[DFT (r2SCAN)] YBiAl2O6 (space group R32): CBM effective mass = 0.38 mₑ